Calculated properties

When vanadium pentasulfide (Cmmm) (started as P2/m) is calculated with PET-OMat-S (machine-learned potential), the formation energy from the elements is -0.39 eV per atom.